Computed values

At the DFT (r2SCAN) level, a Ga atom (bonded to 4 O; 3.91 Å from the defect) at an O vacancy (charge 0; the missing O was bonded to 3 In and 1 Ga; nearest metals In at 1.7 Å, In at 2.2 Å, Ga at 2.2 Å, In at 2.3 Å and Ga at 3.5 Å) in am-InGaZnO4 (remark: such values missed their lab check; a learned potential made the glass; it may ionize in a larger cell) shows a ⁷¹Ga quadrupolar coupling constant C_Q of 19.6 MHz and an asymmetry parameter of the nuclear quadrupole interaction of 0.62.